freestanding HfO2 membrane with (110) faces and 4 cation layers, derived from the tetragonal P42/nmc polymorph, indexed with a = 3.6 Å, b = 3.6 Å, c = 5.2 Å, coverage of 2 H2O per 26 Å² on each surface | PBEsol on r²SCAN+rVV10 geometries (remark: the same calculation in r2SCAN+rVV10 missed its lab check; the bare film was held to its symmetry) | ΔE_ads per H2O vs. the bare slab (exothermic if negative): -2.009 eV
freestanding (010)-oriented ZrO2 thin film 2 cation layers thick, cut from the ferroelectric orthorhombic Pca2_1 phase, polar along c, each face carrying 2 × 2 F in place of 2 O per 27 Å² | one-shot HSE06 on r²SCAN+rVV10 orbitals and geometries (remark: not checked against measurements; the film left that phase as it relaxed, and what it became depends on the search; rough, as the bare film leaves this phase) | E(products) − E(reactants) per O replaced by 2 F when the clean slab reacts with HF and liberates H2O: -2.185 eV
freestanding Hf0.5Zr0.5O2 membrane with (100) faces and 8 cation layers, derived from the tetragonal P42/nmc polymorph, planes indexed in a 3.6 × 3.6 × 5.2 Å lattice, alternating hafnium and zirconium planes, NH replacing oxygen at 1 site(s) per 37 Å² on each face | r²SCAN on r²SCAN+rVV10 geometries (remark: not checked against measurements; the film left that phase as it relaxed, and what it became depends on the search; rough, as the bare film leaves this phase) | total-energy change per substitution of NH for O on the bare film, with uptake of NH3 and release of H2O (negative when energetically favoured): 1.232 eV